Formula, Symmetry, Case, Method, Remark, Result
Ag5Zn2Ga4, C2/m, "(100) surface, 9.2 Å film", PBEsol, -, "near-Fermi-level density of states (DOS, window half-width ≈ 0.2 eV) 0.393 states/eV per atom"
Sc5S2, C2/c, "(001) surface, 12.4 Å film", r2SCAN, -, "near-Fermi-level density of states (DOS, window half-width ≈ 0.2 eV) 1.092 states/eV per atom"
CrRh2Te4, C2/m, "(001) surface, 5.9 Å film", LDA, -, "near-Fermi-level density of states (DOS, window half-width ≈ 0.2 eV) 0.754 states/eV per atom; spin polarization near the Fermi level -8.44 %; largest on-site spin moment 2.115 μB"
(11-20)-oriented trigonal SrYAu2Zn2 surface, P-3m1, 4.5 Å slab, vdW-DF2, doubtful, "near-Fermi-level density of states (DOS, window half-width ≈ 0.2 eV) 0.862 states/eV per atom"
SrAgCu, -, "(11-20) thin film, ≈11-Å-thick layer", r2SCAN, doubtful, "near-Fermi-level density of states (DOS, window half-width ≈ 0.2 eV) 0.401 states/eV per atom"
ScPtAgZn, -, "(110) film, about 9 Å thick, with Cd for the outermost Ag", r2SCAN, doubtful, "near-Fermi-level density of states (DOS, window half-width ≈ 0.2 eV) 0.581 states/eV per atom"
Ta2W, -, "(110) thin film, thickness ≈ 9 Å, indexed as {611} in the underlying cubic cell, Mo substituted for the outermost W", BEEF-vdW, -, "near-Fermi-level density of states (DOS, window half-width ≈ 0.2 eV) 1.030 states/eV per atom"
MgZr4Zn, P4/mmm, "(110) surface, 4.4 Å film", LDA, -, "near-Fermi-level density of states (DOS, window half-width ≈ 0.2 eV) 1.302 states/eV per atom"
Ag5Cu4, Fmmm, "(010) surface, 4.0 Å film", HSE06, -, "near-Fermi-level density of states (DOS, window half-width ≈ 0.2 eV) 0.276 states/eV per atom"
(110)-oriented tetragonal Hf3Zr2CN4 surface, I4/mmm, 4.5 Å slab, PBEsol, -, "near-Fermi-level density of states (DOS, window half-width ≈ 0.2 eV) 0.481 states/eV per atom"
(001)-oriented orthorhombic MnFe2 surface, Fmmm, 11.9 Å slab, r2SCAN, -, "near-Fermi-level density of states (DOS, window half-width ≈ 0.2 eV) 0.925 states/eV per atom; spin polarization near the Fermi level 26.78 %; largest on-site spin moment 2.621 μB"
NbW2S3Te3, Cm, "sheet, 3 layers", rev-vdW-DF2, -, "near-Fermi-level density of states (DOS, window half-width ≈ 0.2 eV) 0.413 states/eV per atom"
Fe5CoNi4, -, "(110) thin film, approximately 8 Å in thickness, {310}-oriented in the parent tetragonal frame, palladium in place of the outermost iron", PBEsol, -, "near-Fermi-level density of states (DOS, window half-width ≈ 0.2 eV) 0.938 states/eV per atom; spin polarization near the Fermi level -59.50 %; largest on-site spin moment 2.897 μB"
tetragonal CuSnSb2, I-42d, -, r2SCAN+SOC, -, "near-Fermi-level density of states (DOS, window half-width ≈ 0.2 eV) 0.492 states/eV per atom"
rhombohedral Ag4CuS2, R-3m, -, PBEsol, -, "near-Fermi-level density of states (DOS, window half-width ≈ 0.2 eV) 0.303 states/eV per atom"
(11-20)-oriented rhombohedral Nb2GaC surface, R-3m, 4.7 Å slab, HSE06, -, "near-Fermi-level density of states (DOS, window half-width ≈ 0.2 eV) 0.484 states/eV per atom"
MgV5Ru6, Immm, "(001) surface, 18.9 Å film", PBEsol, -, "near-Fermi-level density of states (DOS, window half-width ≈ 0.2 eV) 0.978 states/eV per atom"
Mn3Co5Ni2, P4/mmm, "(110) surface, 6.9 Å film", BEEF-vdW, not the ground state, "near-Fermi-level density of states (DOS, window half-width ≈ 0.2 eV) 1.072 states/eV per atom; spin polarization near the Fermi level -49.25 %; largest on-site spin moment 3.868 μB"
YGa3, Pm-3m, "(111) surface, 9.7 Å film", r2SCAN, -, "near-Fermi-level density of states (DOS, window half-width ≈ 0.2 eV) 0.395 states/eV per atom"
(10-11)-oriented rhombohedral Mn3Sn2 surface, R-3m, 8.9 Å slab, r2SCAN, not the ground state, "near-Fermi-level density of states (DOS, window half-width ≈ 0.2 eV) 0.644 states/eV per atom; spin polarization near the Fermi level -41.34 %; largest on-site spin moment 4.190 μB"
tetragonal Sc4NbCo5, P4/mmm, -, r2SCAN, -, "near-Fermi-level density of states (DOS, window half-width ≈ 0.2 eV) 0.446 states/eV per atom; spin polarization near the Fermi level 51.46 %; largest on-site spin moment 1.332 μB"
(101)-oriented tetragonal Ba3Mg2 surface, P4/mmm, 4.2 Å slab, r2SCAN, -, "near-Fermi-level density of states (DOS, window half-width ≈ 0.2 eV) 1.737 states/eV per atom"
(100)-oriented orthorhombic Ag4Cu surface, Cmcm, 4.0 Å slab, HSE06, doubtful, "near-Fermi-level density of states (DOS, window half-width ≈ 0.2 eV) 0.379 states/eV per atom"
(110)-oriented tetragonal NbRuRhAl surface, P4mm, 4.2 Å slab, r2SCAN, -, "near-Fermi-level density of states (DOS, window half-width ≈ 0.2 eV) 0.664 states/eV per atom"